gas-phase reaction MnCl(CO)5 → MnCl(CO)4 + CO by PBE0-D3(BJ) (remark: this method missed its lab check) => bond-breaking enthalpy at 298 K 118.9 kJ mol⁻¹, reaction entropy ΔS_r (298 K, 1 bar) 166 J/(mol K)